Simulation summary

1T-chromium diselenide (uniaxial [11-20] strain of +3%, laterally clamped) was studied in rVV10, where its mean distance to the nearest neighbour equals 2.515 Å, its shortest distance from Se to its first shell of neighbours equals 2.515 Å and its longest distance from Se to its first shell of neighbours equals 2.534 Å.
A two-dimensional structure of Sb2SSeI2 (biaxial strain ε∥ = +3%) was studied in PBE+D3(BJ), where its mean distance to the nearest neighbour equals 2.748 Å, its height between the outermost atoms equals 10.97 Å, its shortest distance from Se to its first shell of neighbours equals 2.632 Å and its longest distance from Se to its first shell of neighbours equals 2.835 Å.